Computed values

Task: estimate the DFT-r2SCAN result for Zn3SnO2N2 (Pm, #6).
Answer: calculated density 6.10 g/cm3, E_hull (compound itself excluded from the hull) 42 meV/atom and atomisation energy per atom 3.69 eV/atom

Task: estimate the r2SCAN+rVV10 result for CrOCl (I4/m).
Answer: mean atomic volume 15 A^3/atom

Task: estimate the r2SCAN+rVV10 result for Sr2VO3Cl (P4/nmm, #129).
Answer: calculated density 4.75 g/cm3, E_hull (compound itself excluded from the hull) -10 meV/atom, atomisation energy per atom 5.65 eV/atom and DOS at the Fermi level 0.35 per eV per atom

Q: What does DFT-r2SCAN give for RbY2SbSe2 (P-3m1, #164)?
A: The ΔHf is -1.8 eV/atom.